Computed values

| formula | space group | system | method | result |
|---|---|---|---|---|
| MgFeIr | Imma, orthorhombic | (101) facet, slab: large | RPBE | RPBE adsorption energy of N 0.10 eV; RPBE adsorption energy of O -0.78 eV; difference in energy of adsorption (N minus O) at the GGA-RPBE level 0.88 eV |
| CdZn4Te4Se | Imm2 | Ge on Te's site | the study of a defect (r2SCAN+rVV10, against HSE06's band edges) | formation energy of the defect with the Fermi level at mid-gap, under growth conditions that favour it 1.85 eV; ΔHf of the defect at EF = E_VBM + Eg/2 on its energetically preferred site, in its most favorable growth limit 1.77 eV |
| MnSeO4 | Pnma | - | r2SCAN+U+rVV10 | bulk modulus B 64 GPa |
| scheelite-type BaWO4 | I41/a | - | derived from HSE06, and from the study of doping limits (r2SCAN, against HSE06's band edges) | energy span from the hole-doping limit to the electron-doping limit 4.10 eV |
| 1T-Ta2CS2 | - | - | r2SCAN | calculated bandgap 0.00 eV |
| Ta4Mo3Ir | Pmmm, orthorhombic | - | r2SCAN | G 103 GPa; tensile modulus 272 GPa |
| PdSi7O16 | C2, monoclinic | - | HSE06 | calculated smallest direct band-gap energy Eg,dir 1.79 eV |
| HgCdOSe | Pca21, orthorhombic | - | r2SCAN | bulk modulus B 61 GPa |